BeHgS2 in I-42d / HSEsol / high-frequency dielectric constant 6.35 / frequency of the lowest Γ-point optical mode 49 1/cm / highest Γ-point phonon frequency including LO–TO splitting 589 1/cm
BaRe2O8·H2O in P-1 / r²SCANh / high-frequency dielectric constant 2.74 / frequency of the lowest Γ-point optical mode 20 1/cm / highest Γ-point phonon frequency including LO–TO splitting 3701 1/cm
W4Gd2O15 in P-1 / HSE06, on the structure from r²SCAN+U+rVV10 / high-frequency dielectric constant 3.72
SnCdLi2S4 in Pmn2_1 / r2SCAN / high-frequency dielectric constant 4.58 / frequency of the lowest Γ-point optical mode 43 1/cm / highest Γ-point phonon frequency including LO–TO splitting 419 1/cm / average frequency of the IR-active modes 164 1/cm
cubic indium digermanate / HSE06 / high-frequency dielectric constant 4.06 / frequency of the lowest Γ-point optical mode 42 1/cm / highest Γ-point phonon frequency including LO–TO splitting 829 1/cm
La4Ba3O9 in R3 / r²SCAN0 / high-frequency dielectric constant 3.58 / frequency of the lowest Γ-point optical mode 45 1/cm / highest Γ-point phonon frequency including LO–TO splitting 615 1/cm
Fe5Bi4LaO15 in P1 / HSE06, on the structure from r²SCAN+U / high-frequency dielectric constant 6.15
La3In5O12 in Ia-3d / r²SCANh / high-frequency dielectric constant 3.99 / frequency of the lowest Γ-point optical mode 69 1/cm / highest Γ-point phonon frequency including LO–TO splitting 669 1/cm
monoclinic copper germanium sulphide / r2SCAN / high-frequency dielectric constant 11.52 / wavenumber of the softest optical phonon 68 1/cm / highest Γ-point phonon frequency including LO–TO splitting 408 1/cm / greatest of the three principal refractive indices 3.53 / average Born effective charge of Ge 3.06 e
Ga2BiS4 in P4/nnc / r2SCAN / high-frequency dielectric constant 6.34 / frequency of the lowest Γ-point optical mode 35 1/cm / highest Γ-point phonon frequency including LO–TO splitting 400 1/cm / average frequency of the IR-active modes 105 1/cm
Ba2V3O9 in P21 / HSE06, on the structure from r²SCAN+U / high-frequency dielectric constant 3.61
Al2Si2O7 in C2/m / HSE06 / high-frequency dielectric constant 2.85 / frequency of the lowest Γ-point optical mode 41 1/cm / highest Γ-point phonon frequency including LO–TO splitting 1352 1/cm